triclinic Mg8Hg3ReS12 (P1, #1) by r2SCAN -> magnetic moment 0.00 μB/atom
hexagonal Ti5Si3, interstitial N by r2SCAN -> N–host binding energy for a single guest atom 3.91 eV, ΔV on adding one N atom -2.6 Å³, change in total magnetic moment of the cell on adding one N atom 0.00 μB
TmPt3 (Pm-3m) by r2SCAN (remark: 4f levels left out) -> theoretical bandgap energy 0.00 eV
orthorhombic Gd11Al20SbO48 (F222, #22), gap: HSE06, wavelength: 589, thickness: 500 by r2SCAN -> theoretical Kane energy parameter of the lowest vertical band-to-band transition 0.04 eV
tetragonal CaRu2B2 (I4/mmm, #139) by PBEsol -> magnetic moment 0.00 μB/atom
tetragonal Y3Ge6N11 (P4bm, #100) by HSE06 -> theoretical minimum direct energy gap 4.19 eV, theoretical Eg (with SOC) 4.07 eV, crystal density 5.28 g/cc, ΔE vs. competing phases 42 meV atom⁻¹
monoclinic Pd5Se4 (P2_1/c, #14) by r2SCAN -> magnetic moment 0.00 μB/atom
Ti15MnSi16 (Cm), dilute Mn solute by r2SCAN -> dopant heat of solution ΔH_sol 0.17 eV, dopant solution energy at the solubility limit 0.84 eV, impurity relaxation volume Ω_rel -1.5 Å³, Eb (solute–vacancy) 0.24 eV
SnGeO4 (P21/c) by r²SCANh -> theoretical bandgap energy 2.99 eV
trigonal Ag2InGaO4 (P-3m1, #164) by r²SCAN+rVV10 -> crystal density 7.32 g/cc, ΔE vs. competing phases 48 meV atom⁻¹, crystal binding energy relative to isolated atoms 4.25 eV per atom
orthorhombic Ti4CN2(130) surface (Cmcm, #63) by r2SCAN -> surface energy σ 2.05 J/m2
Zn2Al3CrO8 (R-3m) by HSE06 -> magnetic moment 0.00 μB/atom
orthorhombic La2Ni2In (Pbam, #55) by r2SCAN -> crystal density 7.40 g/cc, ΔE vs. competing phases -8 meV atom⁻¹, crystal binding energy relative to isolated atoms 4.36 eV per atom, density of states at the Fermi level 0.61 per eV per atom
orthorhombic SnSbSe2Cl (Pnma, #62) by DD-RSH-CAM with spin-orbit coupling -> theoretical bandgap energy 1.64 eV
TbNiGe2 (Cmcm) by revTPSS -> enthalpy of formation -0.82 eV per atom
tetragonal SrAg2Bi2(112) surface (P4/nmm, #129) by r²SCAN+rVV10 -> work function φ 4.08 eV